formula, system, theory, remark, energy of the solute at its most stable segregation site minus that at an interstitial site in bulk CuAl2 [eV]
interstitial B at the metastable form of the Σ5 (310)[001] symmetric tilt grain boundary in θ-CuAl2, area per solute atom of 0.91 nm², RPBE, not checked against measurements, -0.56